{"formula": "otherwise uncovered germanium (001) surface with 2×1 periodicity", "case": "reaction GeCl3* → GeCl2* + Cl* (decomposition of an adsorbed fragment; the group's Cl moves to a surface Ge atom that is two bonds from its site, and its Ge atom bonds to a surface Ge atom that is bonded to its site) at neighbouring atoms of two dimers in one row (Ge-GeCl3 and Ge-Cl), 2.56 nm² simulation cell", "xc": "r2SCAN+rVV10", "remark": "other bonds change too; the surface rearranged as it relaxed", "TS distance between the Cl and Ge atoms that become bonded [Å]": 2.20, "TS distance between the two Ge atoms that become bonded [Å]": 3.28, "transition-state interatomic distance of the Ge–Cl bond broken in the reaction [Å]": 4.23, "lower limit of the transition-state imaginary frequency [cm^-1]": 43}